Computed values

formula & symmetry & system & measured & theory & remark & result \\
\hline
Sr$_{2}$Au$_{6}$Zn$_{3}$ & R-3c, No. 167 & r2SCAN lattice parameters and atomic positions & - & GGA-PBEsol & - & average Fermi velocity 6.91 ×10⁵ m/s \\
anatase TiO$_{2}$ co-doped with 3 Ga and 3 Ta on Ti sites per 8 formula units & - & stress-free P1 structure, one SQS configuration, indexed on the ideal anatase cell with a ≤ b & - & DFT-LDA & the same calculation in r2SCAN+rVV10 missed its lab check & soft-mode frequency along the a axis 519 cm⁻¹; frequency of the b-polarised soft phonon 228 cm⁻¹; frequency of the soft mode polarized along c 441 cm⁻¹; ratio of the soft-mode dielectric strength to the ionic permittivity along a 0.17; soft-mode dielectric strength normalised to the sum over all polar phonons (E ∥ b) 0.11; c-axis soft-mode contribution normalized to the c-axis ionic dielectric constant 0.17 \\
Pb & Fm-3m, No. 225 & (111) surface, no reconstruction & work function 4.05 eV (single crystal, (111) face, angle-resolved photoemission) & r2SCAN+rVV10 on rescaled PBEsol geometries & not checked against measurements & E$_{vac}$ − E$_{F}$ 3.9 eV \\
gaseous IrF5 & - & - & - & PBE0-D3(BJ)//ωB97X-D3(BJ) & the singlet is spin-contaminated, so the true gap may be twice this; a ground state's spin is unsure; strong spin-orbit coupling is left out & E$_{S}$ − E$_{T}$ 26.7 kJ mol⁻¹ \\
aqueous half-reaction [Cu(NH2OH)(H2O)5]²⁺ + e⁻ ⇌ [Cu(NH2OH)(H2O)3]⁺ + 2 H2O & - & ligand, in any protonation state: hydroxylamine & - & PBE0-D3(BJ)/SMD//B3LYP-D4 with no outer waters and a literature proton hydration energy & the same calculation in ωB97M-V/SMD missed its lab check; the method's mean absolute error on like measurements is 0.38 V & E⁰ vs. standard hydrogen electrode 0.52 V \\
the aqueous conversion of [CuF(OH)(H2O)3] (square pyramidal, doublet) to [CuF(OH)(H2O)2] (square planar, doublet) & - & balanced by liquid water & - & ωB97M-V/SMD//B3LYP-D4 with no outer waters & not checked against measurements & ΔG° at 25 °C 0.0 kJ mol⁻¹ \\
the reaction N2* → 2 N* on Mo(110) precovered with 23.2 B per nm² & - & 1.12 nm² cell & - & rev-vdW-DF2 & not checked against measurements & ΔE$_{rxn}$ (species adsorbed separately) -2.15 eV \\
freestanding (101)-oriented tetragonal Hf$_{0.5}$Zr$_{0.5}$O$_{2}$ (P42/nmc) thin film with a thickness of 6 cation layers & - & indexed on a 3.6 × 3.6 × 5.2 Å cell, Hf and Zr in alternate planes, bare, doped with 1 Si for Hf per 45 Å² cell, dopants in the middle layers & - & LDA on r2SCAN+rVV10 geometries & not checked against measurements & Si solution energy E$_{sol}$ (α-cristobalite as source, monoclinic HfO$_{2}$ as by-product) 0.581 eV per Si; absolute change in vacuum-level offset upon doping 0.07 eV \\
oxygen vacancy (V_O) in amorphous indium gallium zinc oxide with In:Ga:Zn = 1:3:2 & - & electron chemical potential at the CBM, ½O$_{2}$ as the reservoir & - & r²SCAN & a learned potential made the glass; not checked against measurements & spread (σ) between samples of the lowest formation energy plus long-range migration barrier, charge +2 0.15 eV \\
OH-terminated amorphous TiO$_{2}$ (4.1 OH nm⁻²) & - & reaction O-[C6H11]* + Hf(NMe2)4 → O-Hf(NMe2)3* + [C6H11]NMe2 (Hf(NMe2)4 = tetrakis(dimethylamido)hafnium) at a full inhibitor layer of 3-hexyne (bound by hexyne + H* → C6H11*; 2.7 per nm²), less one molecule per cell,, A = 1.46 nm² per cell & - & r2SCAN+rVV10 & one patch of a glass that a learned potential made & q$_{Bader}$ of the reacting O atom at the transition state -1.23 e; q$_{Bader}$ of the reacting C atom at the transition state 0.58 e; q$_{Bader}$ of the reacting Hf atom at the transition state 2.47 e; q$_{Bader}$ of the reacting N atom at the transition state -1.10 e \\
amorphous In-Ga-Zn-O (In:Ga:Zn = 3:1:2) & - & H atom (neighbours Zn at 1.63 Å (which has 3 O), In at 2.10 Å (5 O); nearest O at 2.54 and 2.57 Å) at interstitial H (charge -1; as H on metal; nearest metals Zn at 1.6 Å, In at 2.1 Å, Zn at 2.6 Å, Zn at 2.7 Å and Zn at 3.1 Å) & - & LAK on r2SCAN geometries & such values missed their lab check, which had only other elements; a learned potential made the glass; usually not the lowest form at this charge & quadrupolar coupling C_Q(²H) 0.058 MHz; quadrupolar asymmetry parameter η$_{Q}$ 0.27 \\
a Si dangling bond (backed by two Si and one Ge) near the interface of HfO2/SiO2 on Si0.75Ge0.25(001) strained to Si & - & 0.4 Å into the Si0.75Ge0.25 from interface 1, the upper (001) face of Si0.75Ge0.25 against SiO2, total charge 0, reaction: Si• + H2O → Si-OH + H & - & RPBE & one path at one site in one model; the released atom ends up bonded, not free; an end point may not be fully relaxed; the start differs between HSE06 and r2SCAN; not checked against measurements & IS energy referenced to the separated reactants, neutral dangling bond and gas-phase H$_{2}$O 0.22 eV \\